r2SCAN with semicore states run on a-In–Ga–Zn–O with cation ratio In:Ga:Zn = 1:4:1, O atom (bonded to 1 In, 1 Ga and 1 Zn at 1.81 to 2.08 Å), defect-free, quenched sample 4 (remark: such values missed their lab check; a learned potential made the glass) finished: nuclear quadrupole coupling constant C_Q of ¹⁷O = 5.17 MHz
HSE06 on r2SCAN geometries run on a-In–Ga–Zn–O with cation ratio In:Ga:Zn = 2:3:1, In atom (neighbours O at 2.10, 2.10, 2.13, 2.21 and 2.33 Å; nearest metal In at 2.99 Å; 1.94 Å from the defect) at an O vacancy with one H 3.0 Å away (charge 0; as H on metal; the missing O was bonded to 2 In, 1 Ga and 1 Zn; the metals nearest to the vacant site are In at 1.9 Å, In at 2.0 Å, In at 2.6 Å, In at 2.9 Å and In at 3.4 Å) (remark: a learned potential made the glass; the structure isn't a minimum in HSE06; this form is never the stable one in HSE06) finished: l = 0 component of the spin population in the atom's PAW augmentation sphere = 0.035 electrons, p contribution to the atom's net spin in its projector augmented-wave (PAW) sphere = 0.039 electrons, d contribution to the atomic spin moment inside the PAW sphere = 0.011 electrons
HISS run on beta-Ga₂O₃ (C2/m), N incorporated on the O sublattice paired with a missing O atom, on the O site with 4 Ga neighbours at a mean 2.01 Å and the O site with 3 Ga neighbours at a mean 1.87 Å, net spin 0 μB at charge +3 and 1 μB at charge +2 (remark: the pair isn't bound at some charges) finished: ΔQ (+3/+2) = 4.47 amu^½ Å, maximum atomic displacement between charge states +3 and +2 = 0.59 angstrom
GGA-PBEsol run on otherwise H-covered Si(001)-2×1, band of the antisymmetric C-H stretch of CH3 bonded to Si (2 modes per cell) at the reacting site after the step SiH3CH3(g) → SiH3* + CH3* (at the two atoms of one dimer (bare Si and bare Ge)), 2.4 nm² cell (remark: not checked against measurements; the product may have lower forms) finished: out-of-plane IR intensity per cell = 0.0 km/mol
RPBE//rev-vdW-DF2 run on reaction AlH(N(CH3)2)2* → AlH(N(CH3)2)* + N(CH3)2* on Al/Cu-terminated θ-CuAl2(101) finished: E_TS − E_IS, with the adsorbed reactant as initial state = 0.42 eV, saddle-point energy with respect to the gaseous reactant = -0.45 eV
r2SCAN-D4//ωB97X-D3(BJ) run on gas-phase dissociative ionization e⁻ + GeMe3(dmp) → GeMe2(dmp)⁺ + CH3 + 2 e⁻, dmp: 3-dimethylaminopropyl (remark: not checked against measurements) finished: E_th (thermochemical, 0 K) = 7.27 eV
HSE06-D3//r2SCAN+rVV10 run on MeOH adsorbed on α-cristobalite SiO2(101) with 4.9 NH2 per nm², coverage 0.61 per nm², intact (remark: not checked against measurements; the surface is metastable, as it has a lower form) finished: binding energy to the surface (negative if bound) = -0.59 eV
r2SCAN+rVV10 run on uncovered Ru(0001) surface, reaction SiMe3(NMe2) → SiMe3* + NMe2* (dissociative adsorption), 1.01 nm² cell (remark: not checked against measurements) finished: energy of the product at the best site found, relative to the separated reactants = -2.16 eV
r²SCAN run on Al₀.₇₅Sc₀.₂₅N:Hf,C (rock salt, Hf cation fraction 2.08%, C anion fraction 2.08%), stress-free, one quasi-random Al35Sc12HfCN47 cell (remark: not checked against measurements) finished: cell parameter a = 4.194 angstrom
r2SCAN ΔSCF on r2SCAN+rVV10 geometries run on non-crystalline HfO₂ carrying 6.7 fluorine atoms per nm² of surface, C atom (bonded to 3 H and Si; one of 6 alike) of intact adsorbed SiMe3(NHSiMe3), coverage 0.84 per nm² (remark: not checked against measurements; one small patch, and a learned potential made the glass; the surface is metastable, as it has a lower form) finished: core-level C 1s binding-energy shift (relative to C bonded to 3 H and Si in gaseous SiMe3(NHSiMe3)) = 0.23 eV, initial-state part of the C 1s shift (relative to C bonded to 3 H and Si in gaseous SiMe3(NHSiMe3)) = 1.04 eV, final-state (screening) part of the C 1s shift (relative to C bonded to 3 H and Si in gaseous SiMe3(NHSiMe3)) = -0.81 eV
LAK on r2SCAN geometries run on amorphous In-Ga-Zn oxide (In:Ga:Zn = 2:1:3), Zn atom (bonded to 5 O at 2.00 to 2.25 Å), defect-free, quenched sample 6 (remark: such values missed their lab check; a learned potential made the glass) finished: nuclear quadrupole coupling constant C_Q of ⁶⁷Zn = 18.8 MHz
LAK on r2SCAN geometries run on non-crystalline In-Ga oxide of metal composition In:Ga = 2:1, In atom (bonded to 6 O at 2.06 to 2.42 Å), defect-free, quenched sample 4 (remark: such values missed their lab check, which had only other elements; a learned potential made the glass; the sign means little, as η is near 1) finished: ¹¹⁵In quadrupole coupling C_Q (eQV_zz/h) = 243 MHz